CO₂(ads) → CO(ads) + O(ads) on Si-terminated NbSi₂(10-12); harmonic transition-state theory on r2SCAN+rVV10//rev-vdW-DF2 (remark: the same calculation in rev-vdW-DF2 missed its lab check on barriers); log10 of the reaction probability per collision from the gas (300 °C): 0.0
H₃PO₄(aq) + Al(OH)₂(SbH₂)(H₂O)(aq) → P(O)(OH)₂(OAl(OH)₂(H₂O))(aq) + SbH₃(aq), 1 M undissociated species in pure water, implicit solvent only; r2SCAN-D4/SMD//B3LYP-D4 (remark: checked against only a few measurements); Gibbs energy of reaction at 25 °C: -126.6 kJ/mol
the gas-phase reaction Al(CH3CH(CH2)CH3)2(EtCp) → Al(CH3CH(CH2)CH3)(EtCp) + CH3CH(CH2)CH3; RPBE//PBE0-D3(BJ) (remark: not checked against measurements); reaction enthalpy at 298 K: 241.5 kJ/mol
extra Ru atom in hydrogenated amorphous silicon carbide (SiC:H) with 42% H, EF halfway between the valence and conduction band edges; r2SCAN+rVV10 on r2SCAN geometries (remark: not checked against measurements; the glass is a bond-switching model); most stable charge state: 0.00 e
A-La₂O₃, O-site C (C_{O}), Wyckoff 1a site, coordinated by 6 La and 6 O, mean neighbour distance 2.94 Å; DFT-HSE06 (remark: r2SCAN misplaces the host's 4f levels; the host's gap may be too narrow); transition level above valence band (+4/+2): 2.60 eV; transition level below conduction band (+4/+2): 2.67 eV; transition level above valence band (-1/-2): 3.62 eV; transition level below conduction band (-1/-2): 1.65 eV
SiH₂Cl₂* → SiH₂Cl* + Cl* on the Si-terminated C54-TiSi₂(111) surface; r2SCAN+rVV10//rev-vdW-DF2 (remark: the same calculation in rev-vdW-DF2 missed its lab check; only an estimate, as no saddle converged); activation barrier from the adsorbed reactant: 0.17 eV; energy of the transition state relative to the gas-phase reactant: -0.29 eV
polar orthorhombic (Pca21) Hf0.5Zr0.5O2 with Sc on 12.5% of the cation sites and Nb on 12.5% of the cation sites, stress-free, one quasi-random Hf12Zr12Sc4Nb4O64 cell; DFT (LDA) (remark: not checked against measurements); lattice constant a: 5.177 Å; lattice constant b: 4.966 Å; lattice constant c: 4.991 Å
initially unpassivated, dimerized germanium (100) in the buckled p(2×2) structure, after adsorbing 7.8 hydrogen atoms per nm², removal of one surface atom as GeH2(g), 1.28 nm^2 surface supercell; HSE06//r2SCAN+rVV10 (remark: not checked against measurements; a rebuilt layer, which a real surface needn't reach; an upper bound); removal energy (at the easiest site found, with any ligands taken from the surface): 3.72 eV
CH₃C(CH)CC(CH)CH₃ adsorbed on the Ru (10-11) facet; rev-vdW-DF2 (remark: this method missed its lab check); formation energy (against CH4(g) and H2(g)): 4.38 eV
4H-SiC in P63mc, P on C's site next to a vacancy of C, 4H polytype, charge +2, spin 1/2, on the quasi-cubic site of C and the quasi-cubic site of C, about C1 symmetry, nucleus: Si with 3 C at 1.87 to 1.91 Å and 1 Si at 2.63 Å, 3.31 Å from the atom with the most spin; r2SCAN on HSE06 geometries; net spin on the atom (in its Voronoi cell): 0.074 electrons
dissociative ionization of gas-phase Si₂H₅Cl by electron impact to give Si₂H₅⁺ + Cl + 2e⁻, parent molecule: chlorodisilane; ωB97M-V//ωB97X-D3(BJ) (remark: not checked against measurements); thermochemical threshold energy at 0 K: 12.08 eV
reduced-density amorphous InGaZnO₄ (ρ = 5.24 g cm⁻³), O atom (bonded to 1 Ga and 3 Zn at 1.90 to 2.00 Å), quenched, defect-free, sample ID 4; r2SCAN with semicore states (remark: such values missed their lab check; a learned potential made the glass); quadrupole coupling C_Q of ¹⁷O: 1.61 MHz